Computed values

crystal & space group & system & functional & remark & result \\
\hline
CoRhTaZn & F-43m, #216 & - & PBEsol & - & N(E) within ~0.2 eV of E$_{F}$ 0.720 states/eV per atom; average v$_{F}$ 2.671 10⁵ m/s; spin polarization near the Fermi level 22.55 %; maximum atom-resolved spin moment 0.532 μB \\
Ga$_{3}$Y$_{4}$Zn(100) slab & Imm2, #44 & 4.0 Å film & r2SCAN & - & N(E) within ~0.2 eV of E$_{F}$ 0.903 states/eV per atom \\
Al$_{2}$Au$_{4}$CuMg(10-10) slab & R-3m, #166 & 3.9 Å film & vdW-DF-cx & - & N(E) within ~0.2 eV of E$_{F}$ 0.300 states/eV per atom \\
CoMoRu$_{4}$(11-20) slab & P-6m2, #187 & 5.4 Å film & PBEsol & - & N(E) within ~0.2 eV of E$_{F}$ 1.462 states/eV per atom; spin polarization near the Fermi level 7.61 %; maximum atom-resolved spin moment 1.656 μB \\
Ir & R-3m & (0001) surface, 13.3 Å film & HSE06 & - & N(E) within ~0.2 eV of E$_{F}$ 0.817 states/eV per atom \\
AsCo$_{2}$Te$_{2}$ & P6$_{3}$/mmc, #194 & - & r2SCAN+rVV10 & - & N(E) within ~0.2 eV of E$_{F}$ 0.470 states/eV per atom \\
Ta5Fe & P4/mmm & (101) surface, 9.1 Å film & PBEsol & - & N(E) within ~0.2 eV of E$_{F}$ 0.869 states/eV per atom; spin polarization near the Fermi level 2.87 %; maximum atom-resolved spin moment 0.509 μB \\
CoMnS$_{2}$ & P-4m2, #115 & - & r2SCAN+D3(BJ) & - & N(E) within ~0.2 eV of E$_{F}$ 0.584 states/eV per atom; average v$_{F}$ 2.405 10⁵ m/s \\
Au$_{2}$Ca$_{3}$Sr$_{4}$ & C2/m, #12 & - & BEEF-vdW & - & N(E) within ~0.2 eV of E$_{F}$ 0.972 states/eV per atom \\
Ti2Si & P-62m & (10-10) surface, 17.7 Å film & GAM & - & N(E) within ~0.2 eV of E$_{F}$ 0.853 states/eV per atom \\
Fe$_{3}$SiZr$_{2}$(10-10) slab & P6$_{3}$/mmc, #194 & 8.5 Å film & r2SCAN & - & N(E) within ~0.2 eV of E$_{F}$ 0.662 states/eV per atom; spin polarization near the Fermi level -12.94 %; maximum atom-resolved spin moment 2.969 μB \\
InPt$_{2}$U$_{2}$ & P4/mbm, #127 & - & OFR2 & not the ground state & N(E) within ~0.2 eV of E$_{F}$ 1.766 states/eV per atom; spin polarization near the Fermi level 51.94 %; maximum atom-resolved spin moment 1.819 μB \\
Cu$_{2}$NiTi & - & slab model of the (001) surface, about 10 Å thick ({001} on the underlying tetragonal axes), with Al for the outermost Cu & r2SCAN & - & N(E) within ~0.2 eV of E$_{F}$ 0.432 states/eV per atom \\
MoMn2Al & Fm-3m & - & r2SCAN & doubtful & N(E) within ~0.2 eV of E$_{F}$ 0.422 states/eV per atom; average v$_{F}$ 3.501 10⁵ m/s; spin polarization near the Fermi level -10.69 %; maximum atom-resolved spin moment 3.458 μB \\
CrV$_{8}$(100) slab & I4/mmm, #139 & 8.8 Å film & PBEsol & - & N(E) within ~0.2 eV of E$_{F}$ 1.220 states/eV per atom \\
Ni$_{3}$W(0001) slab & P6$_{3}$/mmc, #194 & 8.4 Å film & HSE06 & - & N(E) within ~0.2 eV of E$_{F}$ 0.347 states/eV per atom \\
BaPb3 & R-3m & (0001) surface, 5.7 Å film & rev-vdW-DF2 & - & N(E) within ~0.2 eV of E$_{F}$ 0.516 states/eV per atom \\
Cu$_{3}$Ni$_{4}$Zn(100) slab & I4/mmm, #139 & 4.0 Å film & r2SCAN+rVV10 & doubtful & N(E) within ~0.2 eV of E$_{F}$ 0.819 states/eV per atom \\
BaIn$_{2}$PtRh(100) slab & P4/nmm, #129 & 9.3 Å film & r2SCAN & - & N(E) within ~0.2 eV of E$_{F}$ 0.397 states/eV per atom \\
Ba$_{2}$PdSn$_{6}$ & P-3m1, #164 & - & r2SCAN-L & - & N(E) within ~0.2 eV of E$_{F}$ 0.371 states/eV per atom \\
AsBaPd(11-20) slab & P-6m2, #187 & 4.3 Å film & PBEsol & doubtful & N(E) within ~0.2 eV of E$_{F}$ 1.050 states/eV per atom \\
Au$_{2}$BaSn$_{2}$(100) slab & P4/nmm, #129 & 9.5 Å film & r2SCAN & - & N(E) within ~0.2 eV of E$_{F}$ 0.518 states/eV per atom \\
PTe$_{2}$Y$_{3}$(10-10) slab & P-3m1, #164 & 3.6 Å film & r2SCAN+SOC & doubtful & N(E) within ~0.2 eV of E$_{F}$ 0.636 states/eV per atom \\
rutile MoO2 & P42/mnm & (110) surface, 10.4 Å film & r2SCAN & - & N(E) within ~0.2 eV of E$_{F}$ 0.396 states/eV per atom \\